Calculated properties

Calculations on an In_Ge center in Mn3SnGe2 (#191) (1 out of 12) with AM05 (remark: doubtful: it includes the strain energy of another functional's geometry) yield a substitution energy E_sub of 1.25 eV. With OFR2, we obtain for a Sn_Al center in B20 PdAl (1 out of 16) (remark: doubtful: it includes the strain energy of another functional's geometry) a substitution energy E_sub of 1.01 eV. Calculations on a Hg_Ga center (next to 5 Ga, 1 Sn and 6 Ti) in Ti4Ga5Sn (#83) (1 out of 15) with DFT-HSE06 (remark: doubtful: it includes the strain energy of another functional's geometry) yield a substitution energy E_sub of 0.96 eV. With DFT-PBEsol, we obtain for a Pb_Ag center in AgCu2MnSe4 (#121) (1 out of 4) a substitution energy E_sub of -0.68 eV. Calculations on an O_N center (site 6 of 6) in Sc2In3GaN6 (#8) (1 out of 24) with r²SCAN+rVV10 yield a substitution energy E_sub of -2.00 eV. With DFT-r2SCAN, we obtain for a Sr_Ba center in C14 Laves phase BaMg2 (1 out of 12) a substitution energy E_sub of 0.00 eV. With DFT-PBEsol, we obtain for a Sb_Sn center (site 2 of 3) in Ir5Sn7 (#107) (1 out of 21) a substitution energy E_sub of 0.08 eV. With DFT-HSE06, we obtain for a Zn_In center (site 1 of 6) in In3AlN4 (#156) (1 out of 18) (remark: doubtful: it includes the strain energy of another functional's geometry) a substitution energy E_sub of 1.60 eV. With r²SCAN+SOC, we obtain for an Au_Sn center in PbSnS2 (#2) (1 out of 8) (remark: doubtful: the cells may differ in a second way, such as a distortion that only some of them made, so their differences needn't come from the stated change) a substitution energy E_sub of 0.68 eV. Calculations on an Ir_Ru center in KRuO3 (#166) (1 out of 8) with DFT-PBEsol yield a substitution energy E_sub of 1.40 eV. With rev-vdW-DF2, we obtain for Y substituting for In in hexagonal InGaO3 (P63/mmc) (1 in 6) (remark: doubtful: it includes the strain energy of another functional's geometry) a substitution energy E_sub of -5.10 eV. With DFT (LDA), we obtain for a W_Si center (site 2 of 2) in SiSe2 (#14) (1 out of 8) (remark: doubtful: it includes the strain energy of another functional's geometry) a substitution energy E_sub of 2.48 eV. Calculations on a Ga_Sn center in Pd2AuSnSb (#156) (1 out of 6) with DFT-HSE06 yield a substitution energy E_sub of -0.48 eV. With DFT-r2SCAN, we obtain for a Cl_Se center (next to 3 Pd) in PtPd2Te4Se2 (#8) (1 out of 6) a substitution energy E_sub of -0.44 eV. With DFT (LDA), we obtain for a Sb_Sn center (site 1 of 4) in SnSiGe2 (#156) (1 out of 12) (remark: doubtful: it includes the strain energy of another functional's geometry) a substitution energy E_sub of 0.67 eV. With DFT-PBEsol, we obtain for Fe substituting for Ru (site 1 of 2) in Ba4Ru3O10 (Cmce) (1 in 6) (remark: doubtful) a substitution energy E_sub of -1.02 eV. With DFT-r2SCAN, we obtain for a Ge_Al center in La4AlSn3 (#25) (1 out of 4) a substitution energy E_sub of -0.83 eV. With DFT-r2SCAN, we obtain for a C_S center (6-fold site) in Nb3S4 (#176) (1 out of 16) a substitution energy E_sub of 2.53 eV. Calculations on a Sn_Si center in ZnIn6SiN8 (#111) (1 out of 4) with SOGGA (remark: doubtful: it includes the strain energy of another functional's geometry) yield a substitution energy E_sub of 2.76 eV. With r²SCAN+D3(BJ), we obtain for an Ag_Mg center in MgHgSe2 (#122) (1 out of 10) a substitution energy E_sub of 3.55 eV. Calculations on a Sn_Sb center (site 2 of 3) in Al6AsSb5 (#5) (1 out of 20) with optB88-vdW (remark: doubtful: it includes the strain energy of another functional's geometry) yield a substitution energy E_sub of 1.04 eV. Calculations on a Br_C center in rhombohedral Ni3C (1 out of 8) with DFT-PBEsol yield a substitution energy E_sub of 3.67 eV. With DFT-r2SCAN, we obtain for Au substituting for Rh (next to 5 Rh and 7 Ru) in Ru5Rh7 (P2/m) (1 in 14) a substitution energy E_sub of 0.94 eV. Calculations on a Hf_Nb center in Cr3Si-type Nb3Si (1 out of 24) with DFT-r2SCAN yield a substitution energy E_sub of 0.38 eV.